At the r2SCAN+rVV10 shifted to the HSE06 gap level, C7H14N2O4 (P-1) shows an onset of direct absorption at 1 per μm of 6.14 eV, a computed onset above band gap of 0.16 eV, an onset of direct absorption at 10 per μm of 6.21 eV, a direct absorption at 589 nm of 0.00 per μm and an efficiency of an ideal solar cell 0.5 μm thick by direct absorption of 0.0 %.

According to r2SCAN+U shifted to the HSE06 gap, Fe2CaF10 (Pc) has an onset of direct absorption at 1 per μm of 3.11 eV, a computed onset above band gap of 0.20 eV, an onset of direct absorption at 10 per μm of 4.48 eV, a direct absorption at 589 nm of 0.00 per μm and an efficiency of an ideal solar cell 0.5 μm thick by direct absorption of 2.1 %.

At the r2SCAN shifted to the HSE06 gap level, Li2HfTeO6 (R3) shows an onset of direct absorption at 1 per μm of 5.52 eV, a computed onset above band gap of 0.41 eV, an onset of direct absorption at 10 per μm of 5.79 eV, a direct absorption at 589 nm of 0.00 per μm and an efficiency of an ideal solar cell 0.5 μm thick by direct absorption of 0.0 %.

At the r2SCAN shifted to the HSE06 gap level, CeCN2Br (P2_1/m) shows an onset of direct absorption at 1 per μm of 4.24 eV, a computed onset above band gap of 0.06 eV, an onset of direct absorption at 10 per μm of 6.01 eV, a direct absorption at 589 nm of 0.00 per μm and an efficiency of an ideal solar cell 0.5 μm thick by direct absorption of 0.0 %.